DFT (LDA) run on TaRuFeAl in F-43m, neutral Fe-on-Ta antisite, 32-atom cell, from the pure elements (remark: doubtful: it includes the strain energy of another functional's geometry) finished: formation energy E_f = 2.09 eV
SCAN run on Ag2 F6 Pd1 in P-31m, point defect Pd_Ag^{0}, cell size N_atoms = 27 finished: cell spin magnetic moment = 1 μ_B, max. atomic spin moment ms = 1.399 μ_B
MACE-MPA-0 (machine-learned potential) run on YScPd in Pnma finished: lowest optical-branch frequency at the BZ center (negative for an imaginary mode) = 61.85 cm⁻¹
hybrid DFT (HSE06) run on Ag2HgGeSe3Te in Cm, Cu substituting for Ag, 1 in 8 finished: calculated widest band gap in the vicinity of the Fermi level = 0.418 eV, calculated ε(lowest unoccupied) − ε(highest occupied) = 0.418 eV
DFT (r2SCAN) run on Hf1 In1 Pd2, slab model of the (110) surface, thickness ≈ 10 Å finished: density of states N(E) averaged over approximately EF ± 0.2 eV = 0.499 states/eV per atom
GW (G0W0@r²SCAN) run on Ba1 Ca1 Ge1 S4 in P21/m, point defect Br_S (site 1 of 3), 1 out of 16 finished: calculated widest band gap in the vicinity of the Fermi level = 1.821 eV, calculated ε(lowest unoccupied) − ε(highest occupied) = 1.821 eV
DFT (r2SCAN) run on Sc1 Sn1 Zn1 in Pnma, point defect V_Zn^{0}, cell size N_atoms = 24 finished: average displacement of first-nearest-neighbor atoms away from the defect site = -0.036 Å, max. displacement of host atoms = 0.214 Å
PET-OMAD-S (machine-learned potential) run on In2 Rh1 S4 in Imma, point defect Cl_S (next to 3 In and 1 Rh), 1 out of 16 finished: substitution energy = -0.36 eV
r²SCAN+D3(BJ) run on Br2 Cs1 F2 Rb1(100) surface in I4mm, film 8.3 angstroms in thickness finished: calculated band-gap energy = 1.79 eV
hybrid DFT (HSE06) run on Al1 La2 Mg1(110) surface in Fm-3m, film 8.1 angstroms in thickness finished: workfunction = 3.33 eV
DFT-PBEsol run on ReFeP, (010) film, about 8 Å thick, with Co for the outermost Fe finished: workfunction = 5.12 eV
HSE03 run on Au1 Ba1 In1 Zn1 in R3m, point defect Ge_In, 1 out of 8 finished: density of states N(E) averaged over approximately EF ± 0.4 eV = 0.574 states/eV per atom
DFT-PBEsol run on La2CoCuO6 in R-3 finished: shear sound speed (polycrystalline) = 2.718 km/s, Debye temperature ΘD from the average sound velocity = 407.5 K
PBEsol+SOC run on CeSbTe in P4/nmm, (100) surface, 8.6 Å film finished: density of states N(E) averaged over approximately EF ± 0.2 eV = 2.890 states/eV per atom, max. atomic spin moment ms = 0.700 μ_B, maximum magnitude of the site-projected orbital moment = 0.990 μ_B
DFT (r2SCAN) run on Ge6 Mo1 V1 W1(100) surface in Fmm2, film 7.0 angstroms in thickness finished: average nearest-neighbor distance ⟨dNN⟩ = 2.597 Å, extent of the slab's atomic coordinates along the surface normal = 4.848 Å, shortest interatomic distance = 2.542 Å
AM05 run on Cr3 Ge1 in Pm-3n, point defect Cu_Ge, 1 out of 8 finished: substitution energy = 1.42 eV
PET-OMat-S (machine-learned potential) run on L12 TaCo3 in Pm-3m, (311) surface, 6.5 Å film finished: surface energy = 2.84 J m-2
hybrid DFT (HSE06) run on Ag1 Sb3(10-10) surface in R-3m, film 12.1 angstroms in thickness finished: density of states N(E) averaged over approximately EF ± 0.2 eV = 0.269 states/eV per atom
DFT-PBEsol run on Nb6WMo5 in Immm, (001) surface, 20.3 Å film finished: surface energy = 2.84 J m-2
PET-OMat-S (machine-learned potential) run on Ba2AgAuAs2 in P-6m2, neutral Ba vacancy, 24-atom cell, from the pure elements finished: formation energy E_f = 3.47 eV
DFT-PBEsol run on Ti3V2C5 in C2/m, (010) surface, 4.2 Å film finished: density of states N(E) averaged over approximately EF ± 0.2 eV = 0.458 states/eV per atom
hybrid DFT (HSE06) run on Cu3Au-type Ni3In(311) surface, film 6.7 angstroms in thickness (remark: doubtful) finished: workfunction = 4.30 eV
DFT-PBEsol run on Np1 Si3 in P4/mmm, point defect Ta_Np, 1 out of 8 finished: density of states N(E) averaged over approximately EF ± 0.4 eV = 1.076 states/eV per atom, spin polarisation near the Fermi level = 9.15 %, cell spin magnetic moment = 2.765 μ_B, max. atomic spin moment ms = 2.378 μ_B
r²SCAN+SOC run on Ge3 La8 Se5 in R-3m, point defect V_Se^{0} (site 2 of 3), 32 atoms per supercell, pure elements as reference (remark: doubtful: it includes the strain energy of another functional's geometry) finished: formation energy E_f = 5.38 eV
hybrid DFT (HSE06) run on Ag2 Mg1 Sn1 Te4 in I-42m finished: average volume per atom = 33.7 Å³/atom
MACE-MPA-0 (machine-learned potential) run on Zr3Ir2NiZnAl2 in Amm2 finished: average volume per atom = 16.8 Å³/atom
DFT (r2SCAN) run on TaPdNiTe3 in P21/m, sheet, 1 layer finished: workfunction = 4.67 eV
r²SCAN+SOC run on Ag3 Pt1 in I4/mmm finished: average volume per atom = 16.6 Å³/atom
DFT-PBEsol run on Fe4 Ru1 Ti5 in P4/mmm finished: cell parameter a = 2.948 Å, unit-cell parameter c = 14.70 Å, theoretical density = 7.330 g/cm^3, average nearest-neighbor distance ⟨dNN⟩ = 2.545 Å, shortest interatomic distance = 2.538 Å
optB88-vdW run on Al2 Ba1 Pt2 in P4/nmm, point defect Pt_i^{0}, 30 atoms per supercell, pure elements as reference (remark: doubtful: it includes the strain energy of another functional's geometry) finished: formation energy E_f = 1.02 eV
HISS run on As2 Ga3 In2 Sb3(100) surface in Imm2, film 4.3 angstroms in thickness finished: ionization potential (IP) = 5.28 eV
DFT (r2SCAN) run on Ge7 Ru3 in Im-3m finished: density of states N(E) averaged over approximately EF ± 0.4 eV = 0.428 states/eV per atom